Computed values

Within SCAN+rVV10, Al2B2PAs3 in Cm, No. 8 (remark: doubtful: it includes the strain energy of another functional's geometry) is found to have a heat of formation of -0.16 eV per atom.
Within MACE-MPA-0 (machine-learned potential), B4PAsSb2 in Amm2, No. 38 is found to have a heat of formation of 0.18 eV per atom.
Within LAK, ZrScGa4 in P6/mmm, No. 191 (remark: doubtful: it includes the strain energy of another functional's geometry) is found to have a heat of formation of -0.53 eV per atom.
Within LDA, tantalum(V) oxide in Cmmm, No. 65 (remark: doubtful: it includes the strain energy of another functional's geometry) is found to have a heat of formation of -3.17 eV per atom. Experiment gives Ta2O5 (β) a formation enthalpy of -489 kcal/mol (powder, 298.15 K, combustion bomb calorimetry).
Within PET-OMAD-S (machine-learned potential), Na3TaSe4 in I-42m, No. 121 is found to have a heat of formation of -0.89 eV per atom.
Within mBEEF, ZnHg2SSe2 in Cmc21, No. 36 is found to have a heat of formation of -0.38 eV per atom.
Within HSE06, TiFe2Cd in P4/mmm (remark: doubtful: it includes the strain energy of another functional's geometry) is found to have a heat of formation of 0.03 eV per atom.
Li2Cu2CrTe4 in C2/m, No. 12 was studied in PET-OMat-S (machine-learned potential), where its heat of formation equals -0.39 eV per atom.